Calculated properties

| Formula | Space group | System | Functional | Result | experiment |
|---|---|---|---|---|---|
| monoclinic SnCdAg2Se2S2 | C2 | - | r²SCAN+rVV10 | density 5.39 g/cm³; energy above competing phases 20 meV/atom; cohesive energy 3.23 eV/atom | - |
| cubic Ni3CoSi8 | Pm-3m | - | DFT-r2SCAN | density 4.98 g/cm³; energy above competing phases -18 meV/atom; cohesive energy 5.06 eV/atom; states at Fermi level 0.14 per eV per atom | - |
| orthorhombic ScLu2Ba3Li3O9 | C2221 | (110) surface plane | band alignment in G0W0 (on r²SCAN's bands) | ionisation energy by G0W0 at the most stable face 5.19 eV; electron affinity by G0W0 0.09 eV | - |
| tetragonal Al6ZnCu2Ti3 | P4/mmm | - | r²SCAN+rVV10 | bulk modulus 126 GPa | - |
| ScTiNb2C3N | R3m | - | DFT-r2SCAN | magnetic moment 0.0 μB per atom | - |
| Ac3MgIr | Imm2 | - | r²SCAN+rVV10 | volume 33 Å³ per atom | - |
| BaLaRhTiO6 | P21/m | - | DFT-HSE06 | calculated least direct gap 2.94 eV; calculated band gap with spin-orbit coupling 2.90 eV | - |
| hexagonal Ga5Ti12C6Te | P-6m2 | - | DFT-PBEsol | shear modulus 113 GPa; Young's modulus 272 GPa | - |
| tetragonal CrFe3N4 | P-4m2 | - | DFT-r2SCAN | volume 11 Å³ per atom | - |
| Sc2ZrGe3 | Pnma | (130) surface | DFT-r2SCAN | surface energy 1.2 J/m² | - |
| cubic IrLi2Ge | F-43m | - | DFT-PBEsol | shear modulus 45 GPa; Young's modulus 121 GPa | - |
| hexagonal TaCoSr2O6 | P-62c | (10-12) surface plane, NSP calculation | DFT-r2SCAN | surface energy 1.9 J/m² | - |
| tetragonal Ta4RuTe4 | P4/mcc | - | DFT-r2SCAN | volume 32 Å³ per atom | - |
| monoclinic U2GeSe | C2/c | (001) surface plane | r²SCAN+D4 | work function 3.3 eV | - |
| orthorhombic Ta2C | Pbcn | - | DFT-r2SCAN | bulk modulus 282 GPa | - |
| orthorhombic Ga2GeO5 | Pnnm | - | DFT-HSE06 | calculated least direct gap 4.50 eV; density 4.92 g/cm³; energy above competing phases -4 meV/atom | density = 4.98 g/cm³ |